Crystal, Symmetry, System, Functional, Remark, Result
lead manganese bromide (PbMn₂Br₆), "C2/m, no. 12", "2D slab, N = 2 layers", rVV10, -, total magnetic moment per atom 1.1 Bohr magnetons per atom
hafnium titanium vanadium nitride (Hf₄TiVN₄), "Cm, no. 8", -, PBEsol, -, E_f -1.5 eV per atom
zirconium tantalum germanide (Zr₂Ta₃Ge₄), "P2₁/c, no. 14", "(010)-oriented surface, 13.9-Å-thick slab", HSE12, -, calculated band-gap energy 0.0 eV
magnesium cadmium zinc selenide (MgCd₂Zn₃Se₆), "Cm, no. 8", "neutral v_Zn defect (site 3 of 3), supercell size: 36 atoms", r2SCAN+rVV10, "doubtful: the moment doesn't fit the electron count, so bands are partly filled on this k-mesh", net spin magnetisation per cell 1.218 μ_B; maximum site-projected spin moment 0.181 μ_B
CoAl₄ intermetallic, "I4/mmm, no. 139", "neutral Al_Co defect, supercell size: 25 atoms", r2SCAN, -, density of states within about 0.4 eV of the Fermi energy 0.356 states/eV per atom
HfTaAl4, F-43m, -, r2SCAN, -, cell length a 7.305 Å
MoCoPt₁₄ intermetallic, "P4/mmm, no. 123", "neutral Co_Pt defect (site 1 of 5), supercell size: 32 atoms, reference: pure elements", SevenNet-0 (machine-learned potential), -, formation energy -0.3 eV
Mg2Cu3P, P63/mmc, -, r2SCAN+D3(BJ), -, density of states within about 0.4 eV of the Fermi energy 0.191 states/eV per atom
Ir3Ni, Pmmm, "(110) surface, 6.5 Å film", r2SCAN, -, nearest-neighbor distance averaged over all atoms 2.591 Å; distance between the top and bottom atomic planes of the slab 4.257 Å; separation of the closest pair of atoms 2.552 Å
AlB₂SbAs₂, "Cm, no. 8", -, HSE06, doubtful: it relaxed to a cell whose proportions differ from the given one's by over 8%, density of states within about 0.4 eV of the Fermi energy 0.047 states/eV per atom
TiW₇ intermetallic, "P-4m2, no. 115", "Nb_Ti defect, site fraction 1/4", PET-OMat-S (machine-learned potential), -, substitution energy 0.3 eV
MnP-type iridium monosilicide, -, "(010)-oriented surface, 9.7-Å-thick slab", r2SCAN+SOC, doubtful: it includes the strain energy of another functional's geometry, surface energy γ 2.0 J/m2
SrCa₄Au₂ intermetallic, -, "slab model of the (001) surface, about 8 Å thick, orientation given in the ordered crystal's axes, with magnesium in place of the outermost calcium", AM05, -, WF 1.9 eV
PdAg5Sn2, P3m1, "neutral Pd vacancy, 32-atom cell, from the pure elements", PET-OMAD-S (machine-learned potential), -, formation energy 1.1 eV
lanthanum rhodium cobalt boride (La₂Rh₃Co₂B₄), "Fmmm, no. 69", "neutral Rh_La defect, supercell size: 33 atoms", PBEsol, -, density of states within about 0.4 eV of the Fermi energy 0.358 states/eV per atom
InSnSe3, -, sheet, HISS, -, calculated largest Eg near the Fermi energy 1.847 eV; calculated HOMO-LUMO gap 1.847 eV
cadmium magnesium zinc telluride (Cd₂MgZnTe₄), "Amm2, no. 38", -, PET-OMAD-S+D3(BJ) (machine-learned potential), -, volume 31 Å³/atom
vanadium aluminium carbide, "R3m, no. 160", "(11-20)-oriented surface, 8.6-Å-thick slab", mBEEF, doubtful: it includes the strain energy of another functional's geometry, surface energy γ 2.9 J/m2
Zn₂GeSiP₄, "I-4, no. 82", "B_Si defect, site fraction 1/4", LDA, doubtful: it includes the strain energy of another functional's geometry, substitution energy 1.1 eV
Mn₄CuAl₅ intermetallic, "P4/mmm, no. 123", "(110)-oriented surface, 3.9-Å-thick slab", HSE06, doubtful, WF 4.3 eV
A15 V₃Pt, -, "Hf_V defect, with 16.7% hafnium", LDA, -, density of states within about 0.4 eV of the Fermi energy 1.127 states/eV per atom
Ti₅PtZn₂ intermetallic, "I4/mmm, no. 139", "(100)-oriented surface, 5.7-Å-thick slab", HSE06, -, calculated band-gap energy 0.0 eV
Y4AgZn, P4/mmm, "(110) surface, 10.0 Å film", PBEsol, -, surface energy γ 1.0 J/m2
TlGeSbBr₆, "P312, no. 149", "neutral v_Br defect, supercell size: 27 atoms, reference: pure elements", LDA, doubtful: it includes the strain energy of another functional's geometry, formation energy 2.6 eV